First-principles data

When InGaZnO$_4$:Ti (R3m, 25% substitution on the Zn site, [Ti] = 3.1×10²¹ cm⁻³) (crystal with Ga and Zn in separate layers, periodic array of neutral dopants, at the undoped r2SCAN lattice, site symmetry m, no spin-orbit coupling) is calculated with TASK on r2SCAN geometries (remark: not checked against measurements; another form is close in energy, and other methods may prefer it; dopant states pin the Fermi level, so the carrier count is an estimate), the total moment μ$_{tot}$ per dopant is 1.12 μ_B, the magnetic moment of the titanium atom is 1.05 μ_B and the magnetization on the sites adjacent to Ti is -0.13 μ_B.
We ran LAK on r2SCAN geometries on 4H-SiC (P63mc) doped with 3.8×10²⁰ cm⁻³ In (0.781% of the C sublattice) (periodic array of neutral dopants, site beside 4 Si (hexagonal), at the undoped r2SCAN lattice, site symmetry 3m, no spin-orbit coupling) (remark: not checked against measurements; another form is close in energy, and other methods may prefer it) and found that its total moment μ$_{tot}$ per dopant is 1 μ_B, its magnetic moment of the indium atom is 0.30 μ_B and its magnetization on the sites adjacent to In is 0.18 μ_B.
When 4H-SiC (P63mc) with Be on 1.56% of the Si sites (7.6×10²⁰ cm⁻³) (periodic array of neutral dopants, site beside 4 C (hexagonal), at the undoped r2SCAN lattice, site symmetry 3m, no spin-orbit coupling) is calculated with LAK on r2SCAN geometries (remark: not checked against measurements; another form is close in energy, and other methods may prefer it; its carriers are neither clearly free nor bound), the total moment μ$_{tot}$ per dopant is 1.17 μ_B, the magnetic moment of the beryllium atom is 0.05 μ_B and the magnetization on the sites adjacent to Be is 0.40 μ_B.
When the F-43m AlP host with carbon incorporated at 1.56% of the aluminum lattice positions (3.8×10²⁰ cm⁻³) (periodic array of neutral dopants, at the undoped r2SCAN lattice, no spin-orbit coupling) is calculated with r²SCAN (remark: not checked against measurements), the total moment μ$_{tot}$ per dopant is 0.81 μ_B, the magnetic moment of the carbon atom is 0.11 μ_B and the magnetization on the sites adjacent to C is 0.15 μ_B.
We ran HSE06 on r2SCAN geometries on InGaZnO$_4$:Ta (R3m, 11.1% substitution on the Zn site, [Ta] = 1.4×10²¹ cm⁻³) (crystal with Ga and Zn in separate layers, periodic array of neutral dopants, at the undoped r2SCAN lattice, site symmetry m, no spin-orbit coupling) (remark: not checked against measurements; another form is close in energy, and other methods may prefer it; unreliable, as the coarse k-mesh may polarize the carriers falsely) and found that its total moment μ$_{tot}$ per dopant is 1.03 μ_B, its magnetic moment of the tantalum atom is 0.72 μ_B and its magnetization on the sites adjacent to Ta is 0.01 μ_B.
We ran LAK on r2SCAN+rVV10 geometries on I-substituted 2H-MoSe$_2$ (P63/mmc, 1% of Se replaced, N_I = 3.2×10²⁰ cm⁻³) (bulk layered crystal, periodic array of neutral dopants, at the undoped r2SCAN+rVV10 lattice, no spin-orbit coupling) (remark: not checked against measurements; its carriers are neither clearly free nor bound) and found that its total moment μ$_{tot}$ per dopant is 0.79 μ_B, its magnetic moment of the iodine atom is 0.02 μ_B and its magnetization on the sites adjacent to I is 0.70 μ_B.
We ran LAK on r2SCAN geometries on AlP (F-43m) with C on 6.25% of the Al sites (1.5×10²¹ cm⁻³) (periodic array of neutral dopants, at the undoped r2SCAN lattice, no spin-orbit coupling) (remark: not checked against measurements) and found that its total moment μ$_{tot}$ per dopant is 0.95 μ_B, its magnetic moment of the carbon atom is 0.13 μ_B and its magnetization on the sites adjacent to C is 0.18 μ_B.
When 2H-WSe2 (P63/mmc) with Br on 6.25% of the Se sites (2.0×10²¹ cm⁻³) (bulk layered crystal, periodic array of neutral dopants, at the undoped r2SCAN+rVV10 lattice, no spin-orbit coupling) is calculated with LAK on r2SCAN+rVV10 geometries (remark: not checked against measurements), the total moment μ$_{tot}$ per dopant is 0.87 μ_B, the magnetic moment of the bromine atom is 0.03 μ_B and the magnetization on the sites adjacent to Br is 0.91 μ_B.
We ran TASK on r2SCAN geometries on the F-43m AlP host with carbon incorporated at 3.12% of the aluminum lattice positions (7.6×10²⁰ cm⁻³) (periodic array of neutral dopants, at the undoped r2SCAN lattice, no spin-orbit coupling) (remark: not checked against measurements) and found that its total moment μ$_{tot}$ per dopant is 0.94 μ_B, its magnetic moment of the carbon atom is 0.14 μ_B and its magnetization on the sites adjacent to C is 0.17 μ_B.
We ran TASK on r2SCAN geometries on α-Ga$_2$O$_3$ (R-3c) doped with Mo on 1.56% of the Ga sites (6.5×10²⁰ cm⁻³) (periodic array of neutral dopants, at the undoped r2SCAN lattice, no spin-orbit coupling) (remark: not checked against measurements) and found that its total moment μ$_{tot}$ per dopant is 3 μ_B, its magnetic moment of the molybdenum atom is 2.61 μ_B and its magnetization on the sites adjacent to Mo is 0.00 μ_B.
When HfS$_2$ in space group P-3m1 doped to 1.7×10²¹ cm⁻³ with V on the Hf sublattice (11.1% of sites) (bulk layered crystal, periodic array of neutral dopants, at the undoped r2SCAN+rVV10 lattice, no spin-orbit coupling) is calculated with LAK on r2SCAN+rVV10 geometries (remark: not checked against measurements), the total moment μ$_{tot}$ per dopant is 1.01 μ_B, the magnetic moment of the vanadium atom is 1.21 μ_B and the magnetization on the sites adjacent to V is -0.17 μ_B.
When AlSb (F-43m) with 6.25% of the Al atoms replaced by Ge (1.1×10²¹ cm⁻³) (periodic array of neutral dopants, at the undoped r2SCAN+rVV10 lattice, no spin-orbit coupling) is calculated with r²SCAN (remark: not checked against measurements), the total moment μ$_{tot}$ per dopant is 0.49 μ_B, the magnetic moment of the germanium atom is 0.06 μ_B and the magnetization on the sites adjacent to Ge is 0.18 μ_B.
When the F-43m SiGe host with magnesium incorporated at 3.12% of the silicon lattice positions (7.3×10²⁰ cm⁻³) (ordered alloy, periodic array of neutral dopants, at the undoped r2SCAN lattice, no spin-orbit coupling) is calculated with r²SCAN (remark: not checked against measurements; the moment in the relaxation may come from a coarse k-mesh), the total moment μ$_{tot}$ per dopant is 0.15 μ_B.
When C-doped GaAlAs$_2$ (P-4m2, 1.4×10²¹ cm⁻³, 12.5% of Al sites substituted) (ordered alloy, periodic array of neutral dopants, at the undoped r2SCAN lattice, no spin-orbit coupling) is calculated with HSE06 on r2SCAN geometries (remark: not checked against measurements), the total moment μ$_{tot}$ per dopant is 0.50 μ_B, the magnetic moment of the carbon atom is 0.06 μ_B and the magnetization on the sites adjacent to C is 0.10 μ_B.
When 2H-MoTe2 (P63/mmc) with Sn on 4.17% of the Mo sites (5.4×10²⁰ cm⁻³) (bulk layered crystal, periodic array of neutral dopants, at the undoped r2SCAN+rVV10 lattice, no spin-orbit coupling) is calculated with r2SCAN on r2SCAN+rVV10 geometries (remark: not checked against measurements), the total moment μ$_{tot}$ per dopant is 2 μ_B, the magnetic moment of the tin atom is -0.01 μ_B and the magnetization on the sites adjacent to Sn is -0.04 μ_B.
We ran TASK on r2SCAN geometries on heavily Mg-doped 4H-SiC (P6_3mc) with 6.25% substitution on the Si sublattice (3.0×10²¹ cm⁻³) (periodic array of neutral dopants, site beside 4 C (quasi-cubic), at the undoped r2SCAN lattice, site symmetry 3m, no spin-orbit coupling) (remark: not checked against measurements; another form is close in energy, and other methods may prefer it) and found that its total moment μ$_{tot}$ per dopant is 2 μ_B, its magnetic moment of the magnesium atom is 0.08 μ_B and its magnetization on the sites adjacent to Mg is 1.05 μ_B.
When 2H-WSe2 (P63/mmc) with Cl on 2.08% of the Se sites (6.7×10²⁰ cm⁻³) (bulk layered crystal, periodic array of neutral dopants, at the undoped r2SCAN+rVV10 lattice, no spin-orbit coupling) is calculated with LAK on r2SCAN+rVV10 geometries (remark: not checked against measurements), the total moment μ$_{tot}$ per dopant is 0.23 μ_B, the magnetic moment of the chlorine atom is 0.01 μ_B and the magnetization on the sites adjacent to Cl is 0.19 μ_B.
When cubic BN (F-43m) containing 2.7×10²¹ cm⁻³ substitutional Zn on B sites (3.12% site fraction) (periodic charge-neutral doping, pristine r2SCAN lattice constants, SOC not included) is calculated with r²SCAN (remark: not checked against measurements; its carriers are neither clearly free nor bound), the total moment μ$_{tot}$ per dopant is 0.92 μ_B, the magnetic moment of the zinc atom is 0.12 μ_B and the magnetization on the sites adjacent to Zn is 0.35 μ_B.
When InGaZnO4 (R3m) with Pb on 11.1% of the In sites (1.4×10²¹ cm⁻³) (crystal with Ga and Zn in separate layers, periodic array of neutral dopants, at the undoped r2SCAN lattice, site symmetry m) is calculated with r²SCAN (remark: not checked against measurements), the total moment μ$_{tot}$ per dopant is 0.93 μ_B.
When cubic SiC (3C, F-43m) with 6.25% of the silicon atoms replaced by zinc (3.0×10²¹ cm⁻³) (periodic array of neutral dopants, at the undoped r2SCAN lattice, no spin-orbit coupling) is calculated with r²SCAN (remark: not checked against measurements; its carriers are neither clearly free nor bound), the total moment μ$_{tot}$ per dopant is 1.86 μ_B, the magnetic moment of the zinc atom is 0.17 μ_B and the magnetization on the sites adjacent to Zn is 0.65 μ_B.
When cubic SiC (3C, F-43m) with 3.12% of the silicon atoms replaced by zinc (1.5×10²¹ cm⁻³) (periodic array of neutral dopants, at the undoped r2SCAN lattice, no spin-orbit coupling) is calculated with HSE06 on r2SCAN geometries (remark: not checked against measurements; its carriers are neither clearly free nor bound), the total moment μ$_{tot}$ per dopant is 2 μ_B, the magnetic moment of the zinc atom is 0.17 μ_B and the magnetization on the sites adjacent to Zn is 0.69 μ_B.
We ran TASK on r2SCAN geometries on the F-43m GaAs host with hafnium incorporated at 3.12% of the gallium lattice positions (6.9×10²⁰ cm⁻³) (periodic array of neutral dopants, at the undoped r2SCAN lattice, no spin-orbit coupling) (remark: not checked against measurements) and found that its total moment μ$_{tot}$ per dopant is 1 μ_B, its magnetic moment of the hafnium atom is 0.58 μ_B and its magnetization on the sites adjacent to Hf is -0.09 μ_B.
We ran TASK on r2SCAN+rVV10 geometries on 2H-WSe2 (P63/mmc) with Fe on 4.17% of the W sites (6.7×10²⁰ cm⁻³) (bulk layered crystal, periodic array of neutral dopants, at the undoped r2SCAN+rVV10 lattice, site symmetry -6m2, no spin-orbit coupling) (remark: not checked against measurements; another form is close in energy, and other methods may prefer it) and found that its total moment μ$_{tot}$ per dopant is 2 μ_B, its magnetic moment of the iron atom is 3.47 μ_B and its magnetization on the sites adjacent to Fe is 0.44 μ_B.
We ran TASK on r2SCAN geometries on the F-43m AlAs host with tin incorporated at 1.56% of the aluminum lattice positions (3.4×10²⁰ cm⁻³) (periodic array of neutral dopants, at the undoped r2SCAN lattice, no spin-orbit coupling) (remark: not checked against measurements; dopant states pin the Fermi level, so the carrier count is an estimate) and found that its total moment μ$_{tot}$ per dopant is 0.71 μ_B, its magnetic moment of the tin atom is 0.11 μ_B and its magnetization on the sites adjacent to Sn is 0.18 μ_B.